Compound  Space group  Method  Total-energy difference E − E_P6322 [meV per atom]
silicon dioxide (SiO2)  No. 180  PBEsol  4.64